DFT results

formula & space group & system & method & result \\
\hline
CrVS$_4$ & P$\bar{6}$m2, no. 187 & evaluated at temperature T = 600 K & r2SCAN+rVV10 & phononic part of the thermal conductivity for heat flow along the crystallographic a axis 32 W/(m·K); κ$_{lat}$ (b axis) 32 W/(m·K); κ$_{lat}$ (c axis) 1.6 W/(m·K) \\
PrB2O4Cl & P-1 & at 600 K & DFT (r2SCAN) & median speed of heat-carrying phonons along the lowest-κ direction 2.3 km s⁻¹; κ-weighted median phonon lifetime for transport along the least conductive direction 2.6 ps \\
MnInCrO$_4$ & Imma, no. 74 & evaluated at temperature T = 600 K & r2SCAN+U & phonon frequency below which 50% of the heat is carried for a grain size of 100 nm 80 1/cm; phonon frequency below which 90% of the heat is carried for a grain size of 100 nm 246 1/cm \\
Ni$_5$O$_8$ & R$\bar{3}$m, no. 166 & - & r2SCAN+U and HSE06 & highest LO frequency of the IR-active modes 677 1/cm \\
AgCoO$_2$ & P6$_3$/mmc, no. 194 & - & r2SCAN+U & phonon contribution to the Helmholtz free energy (T = 50 K) 72 meV/atom; phonon contribution to the Helmholtz free energy (T = 100 K) 71 meV/atom; phonon contribution to the Helmholtz free energy (T = 200 K) 63 meV/atom; phonon contribution to the Helmholtz free energy (T = 298 K) 48 meV/atom; phonon contribution to the Helmholtz free energy (T = 600 K) -33 meV/atom; phonon contribution to the Helmholtz free energy (T = 1000 K) -195 meV/atom \\
SrLaScO$_4$ & Cmc2$_1$, no. 36 & - & DFT (r2SCAN) & Kurtz–Perry effective second-harmonic generation coefficient d$_{KP}$ 0.93 pm/V; maximum second-order NLO coefficient d for co-polarized fundamental and SH waves 1.54 pm/V; nonlinear optical Miller delta δ$_M$ 0.028 pm/V \\
InTaF$_6$ & P1, no. 1 & - & DFT (r2SCAN) & centre wavenumber of the strongest Raman band 681 1/cm; area % of the strongest Raman peak 48; scattering efficiency of the strongest Raman line 120 ×10⁻⁹ per cm per sr; Raman efficiency (total) 240 ×10⁻⁹ per cm per sr; ⟨ε$_∞$⟩ 2.69 \\
SrAu2Al2 & P4/nmm & - & DFT (r2SCAN) & critical temperature for superconductivity with Coulomb parameter μ* = 0.10 1.2 K; critical temperature for superconductivity with Coulomb parameter μ* = 0.16 0.37 K \\